Compound, Space group, Theory, Result
trigonal GeSiP₂, P3m1, r²SCAN+rVV10 with independent particles and HSE06's gap, high-frequency dielectric constant ε_∞ in the independent-particle approximation 9.52; variation of the optical absorption onset with polarisation 0.05 eV; maximum theoretical power conversion efficiency (PCE) of a solar absorber layer 500 nm thick 2.9 %; α at λ = 589 nm 0.00 per μm
Ba2TaN3, C2/c, r²SCAN+rVV10 with independent particles and HSE06's gap, high-frequency dielectric constant ε_∞ in the independent-particle approximation 5.65; Abbe coefficient 12.4; variation of the optical absorption onset with polarisation 0.20 eV; maximum theoretical power conversion efficiency (PCE) of a solar absorber layer 500 nm thick 3.9 %; α at λ = 589 nm 0.00 per μm
orthorhombic Cs₂PdS₂, Immm, r²SCAN+rVV10 with independent particles and HSE06's gap, high-frequency dielectric constant ε_∞ in the independent-particle approximation 5.33; variation of the optical absorption onset with polarisation 0.03 eV; maximum theoretical power conversion efficiency (PCE) of a solar absorber layer 500 nm thick 4.9 %; α at λ = 589 nm 0.00 per μm
tetragonal Cs₃P₇, P4₁, r²SCAN with independent particles and HSE06's gap, high-frequency dielectric constant ε_∞ in the independent-particle approximation 4.95; Abbe coefficient 8.8; variation of the optical absorption onset with polarisation 0.01 eV; maximum theoretical power conversion efficiency (PCE) of a solar absorber layer 500 nm thick 3.0 %; α at λ = 589 nm 0.00 per μm
tetragonal Sr₂MgMoO₆, -, r²SCAN with independent particles and HSE06's gap, high-frequency dielectric constant ε_∞ in the independent-particle approximation 4.67; Abbe coefficient 16.1; variation of the optical absorption onset with polarisation 0.01 eV; maximum theoretical power conversion efficiency (PCE) of a solar absorber layer 500 nm thick 0.4 %; α at λ = 589 nm 0.00 per μm
K3Au3Sb2, R-3m, r²SCAN+rVV10 with independent particles and r²SCAN+rVV10's gap, high-frequency dielectric constant ε_∞ in the independent-particle approximation 11.42; variation of the optical absorption onset with polarisation 0.72 eV
rhombohedral Ba₃Si₂O₄Te₃, R3m, r²SCAN with independent particles and HSE06's gap, high-frequency dielectric constant ε_∞ in the independent-particle approximation 4.68; Abbe coefficient 14.8; variation of the optical absorption onset with polarisation 0.16 eV; maximum theoretical power conversion efficiency (PCE) of a solar absorber layer 500 nm thick 1.1 %; α at λ = 589 nm 0.00 per μm
Cd2CSe2Br4, P2/m, r²SCAN+rVV10 with independent particles and HSE06's gap, high-frequency dielectric constant ε_∞ in the independent-particle approximation 4.29; variation of the optical absorption onset with polarisation 1.00 eV; maximum theoretical power conversion efficiency (PCE) of a solar absorber layer 500 nm thick 1.5 %; α at λ = 589 nm 0.00 per μm
rhombohedral BaSbClF₆, R3m, "an independent-particle absorption spectrum (r²SCAN, shifted to HSE06's gap)", high-frequency dielectric constant ε_∞ in the independent-particle approximation 2.26; Abbe coefficient 52.2; variation of the optical absorption onset with polarisation 0.60 eV; calculated absorption onset relative to the band gap 0.22 eV
hexagonal B₂S₃, P6̄c2, r²SCAN+rVV10 with independent particles and HSE06's gap, high-frequency dielectric constant ε_∞ in the independent-particle approximation 4.63; Abbe coefficient 7.7; variation of the optical absorption onset with polarisation 0.33 eV; maximum theoretical power conversion efficiency (PCE) of a solar absorber layer 500 nm thick 7.3 %; α at λ = 589 nm 0.00 per μm
thortveitite-type Cd2As2O7, C2/m, "an independent-particle absorption spectrum (r²SCAN, shifted to HSE06's gap)", high-frequency dielectric constant ε_∞ in the independent-particle approximation 3.23; Abbe coefficient 38.4; variation of the optical absorption onset with polarisation 0.39 eV; calculated absorption onset relative to the band gap 0.58 eV
rhombohedral Ca₃Zn₂As₂H₄, R3̄m, r²SCAN with independent particles and r²SCAN's gap, high-frequency dielectric constant ε_∞ in the independent-particle approximation 7.34; variation of the optical absorption onset with polarisation 0.05 eV